Formula  Symmetry  Case  Method  Remark  Result
CsCl-type osmium monosilicide  -  -  DFT (r2SCAN)  not checked against measurements  relative Fermi surface area of closed electron-like pockets 68 %; Sh,closed/SFS (area ratio, closed hole pockets to total Fermi surface) 32 %
tantalum heminitride (Ta₂N)  P3̄m1  -  DFT (r2SCAN)  not checked against measurements  area fraction of open FS sheets 89 %; relative Fermi surface area of closed electron-like pockets 11 %
B2 AgSc  -  -  DFT (r2SCAN)  not checked against measurements  Sh,closed/SFS (area ratio, closed hole pockets to total Fermi surface) 52 %; area fraction of open FS sheets 48 %
TiAl3-type Pd₃Ta  -  -  DFT (r2SCAN)  not checked against measurements  area fraction of open FS sheets 88 %; Sh,closed/SFS (area ratio, closed hole pockets to total Fermi surface) 12 %
β′-AgCd  -  -  DFT (r2SCAN)  not checked against measurements; the lattice has imaginary phonons at 295 K in one or more functionals  area fraction of open FS sheets 86 %; Sh,closed/SFS (area ratio, closed hole pockets to total Fermi surface) 14 %
HfRh₃  Pm3̄m  -  DFT (r2SCAN)  not checked against measurements  Sh,closed/SFS (area ratio, closed hole pockets to total Fermi surface) 80 %; relative Fermi surface area of closed electron-like pockets 20 %
Ta3Be2  P4/mbm  -  DFT (r2SCAN)  not checked against measurements  area fraction of open FS sheets 82 %; Sh,closed/SFS (area ratio, closed hole pockets to total Fermi surface) 18 %
hcp elemental magnesium  P6₃/mmc  -  DFT (r2SCAN)  not checked against measurements  area fraction of open FS sheets 50 %; relative Fermi surface area of closed electron-like pockets 50 %
FeB-type hafnium monosilicide  Pnma  -  DFT (r2SCAN)  not checked against measurements  relative Fermi surface area of closed electron-like pockets 59 %; Sh,closed/SFS (area ratio, closed hole pockets to total Fermi surface) 40 %
CsCl-type LiPb  -  -  DFT (r2SCAN)  not checked against measurements; the lattice has imaginary phonons at 295 K in one or more functionals  area fraction of open FS sheets 67 %; relative Fermi surface area of closed electron-like pockets 18 %; Sh,closed/SFS (area ratio, closed hole pockets to total Fermi surface) 15 %
fcc calcium metal  Fm3̄m  -  DFT (r2SCAN)  not checked against measurements  area fraction of open FS sheets 49 %; relative Fermi surface area of closed electron-like pockets 51 %
half-Heusler MgNiSb  F4̄3m  -  DFT (r2SCAN)  not checked against measurements  area fraction of open FS sheets 90 %; Sh,closed/SFS (area ratio, closed hole pockets to total Fermi surface) 10 %
tetragonal zirconium trialuminide  -  ZrAl3 prototype, tI16  DFT (r2SCAN)  not checked against measurements  area fraction of open FS sheets 99 %
L21 AlNbNi₂  -  -  DFT (r2SCAN)  not checked against measurements; the lattice has imaginary phonons at 295 K in one or more functionals  relative Fermi surface area of closed electron-like pockets 41 %; Sh,closed/SFS (area ratio, closed hole pockets to total Fermi surface) 59 %
B₃Ru₂  P6₃/mmc  -  DFT (r2SCAN)  not checked against measurements  area fraction of open FS sheets 65 %; Sh,closed/SFS (area ratio, closed hole pockets to total Fermi surface) 35 %
L21 AlPd₂Sc  -  -  DFT (r2SCAN)  not checked against measurements; the lattice has imaginary phonons at 295 K in one or more functionals  area fraction of open FS sheets 99 %; Sh,closed/SFS (area ratio, closed hole pockets to total Fermi surface) 1 %
Ta2AlC MAX phase  P63/mmc  -  DFT (r2SCAN)  not checked against measurements  area fraction of open FS sheets 100 %
B₂Co₃Zr  P6/mmm  -  DFT (r2SCAN)  not checked against measurements; the lattice has imaginary phonons at 295 K in one or more functionals  area fraction of open FS sheets 82 %; relative Fermi surface area of closed electron-like pockets 10 %; Sh,closed/SFS (area ratio, closed hole pockets to total Fermi surface) 7 %
CuBe  Pm-3m  -  DFT (r2SCAN)  not checked against measurements  area fraction of open FS sheets 86 %; Sh,closed/SFS (area ratio, closed hole pockets to total Fermi surface) 14 %
fcc metallic silver  -  -  DFT (r2SCAN)  not checked against measurements  area fraction of open FS sheets 100 %
dinickel boride (Ni₂B)  I4/mcm  -  DFT (r2SCAN)  not checked against measurements  area fraction of open FS sheets 87 %; Sh,closed/SFS (area ratio, closed hole pockets to total Fermi surface) 10 %; relative Fermi surface area of closed electron-like pockets 4 %
rock-salt titanium(III) nitride  Fm3̄m  -  DFT (r2SCAN)  not checked against measurements  area fraction of open FS sheets 89 %; relative Fermi surface area of closed electron-like pockets 11 %
L12 scandium trialuminide  -  -  DFT (r2SCAN)  not checked against measurements  area fraction of open FS sheets 65 %; relative Fermi surface area of closed electron-like pockets 35 %
Cu₂ScSi₂  I4/mmm  -  DFT (r2SCAN)  not checked against measurements  area fraction of open FS sheets 81 %; Sh,closed/SFS (area ratio, closed hole pockets to total Fermi surface) 19 %
Heusler Cu₂InLu  Fm3̄m  -  DFT (r2SCAN)  not checked against measurements  Sh,closed/SFS (area ratio, closed hole pockets to total Fermi surface) 57 %; relative Fermi surface area of closed electron-like pockets 43 %
nickel monosilicide (NiSi)  Pmmn  axes labelled so that a is shorter than b  DFT (r2SCAN)  not checked against measurements  Sh,closed/SFS (area ratio, closed hole pockets to total Fermi surface) 41 %; relative Fermi surface area of closed electron-like pockets 59 %
Au₃In  Pmmn  axes labelled so that a is shorter than b  DFT (r2SCAN)  not checked against measurements  area fraction of open FS sheets 99 %